crystal & symmetry & case & theory & on-site force constant of Ge (softest direction) [eV/Å²] & on-site force constant of Ge (intermediate direction) [eV/Å²] & on-site force constant of Ge (stiffest direction) [eV/Å²] \\
\hline
4H-SiC & P63mc & Ge on Si's site, 4H polytype, hexagonal (h) Si site, neutral & r²SCAN & 24.9 & 25.7 & 25.7 \\